Simulation summary

| Formula | Space group | Functional | Result |
|---|---|---|---|
| LaAcB2O6 | C2/c | DFT (r2SCAN) | conduction-band density-of-states effective mass 0.89 m_e; effective DOS Nc (T = 300 K) 2.1e+19 per cm³; energy distance from the lowest conduction band to the next 0.01 eV; valence-band hole effective mass 2.4 m_e; density of states effective mass of holes 3.1 m_e; NV (300 K) 1.3e+20 per cm³ |
| NiMn2Ti3P6O24 | R3 | r2SCAN+U | conduction-band density-of-states effective mass 14 m_e; effective DOS Nc (T = 300 K) 1.2e+21 per cm³; energy offset of the next same-spin conduction band 0.10 eV; energy separation to the opposite-spin conduction band minimum 0.00 eV; valence-band hole effective mass 11 m_e; density of states effective mass of holes 8.4 m_e |